orthorhombic ScAgSe2 (100) surface (P212121), slab thickness = 9.9 Å by r2SCAN → surface energy 0.56 J/m²
hexagonal SrCuAs (11-20) surface (P-6m2), slab thickness = 8.3 Å by vdW-DF2 (remark: doubtful: it includes the strain energy of another functional's geometry) → surface energy 0.74 J/m²
monoclinic Sn2BiSbTe5 (010) surface (Cm), slab thickness = 6.2 Å by PBEsol → ionization potential 4.32 eV
monoclinic ZnGePAs (Cc) by LDA → hole mass (harmonic mean over directions) 0.103 m_e
trigonal MgZn5S3Te3 (P3m1), neutral Zn vacancy (VZn) (site 4 of 5), 36-site supercell, all Δμ = 0 relative to the elemental phases by PBEsol → defect formation energy 1.78 eV
Sc4RhGa3, (110) film, about 9 Å thick, with Al for the outermost Ga by HSE06 → calculated band gap 0.00 eV
Hf7TiC8 (P4/mmm), P substituting for C (site 1 of 4), 1 in 16 by PBEsol → substitution energy 0.67 eV
tetragonal Cu2PS4 (100) surface (I-42m), slab thickness = 13.3 Å by PBEsol → surface energy 0.36 J/m²
monoclinic CdHg4S2Se3 (Cm) by CAM-B3LYP (remark: doubtful: it includes the strain energy of another functional's geometry) → energy of mixing from Cd5S2Se3 and Hg5S2Se3 in the Cm structure 2.123 meV/atom
monoclinic Y6In5Ga (C2/m) by HSE06 → density of states within about 0.4 eV of the Fermi level 0.436 states/eV per atom
orthorhombic NiB (Pnma) by PET-OMat-S (machine-learned potential) → bulk modulus 255 GPa
tetragonal Cs2UO4 (100) surface (I4/mmm), slab thickness = 10.9 Å by HSEsol → calculated band gap 2.98 eV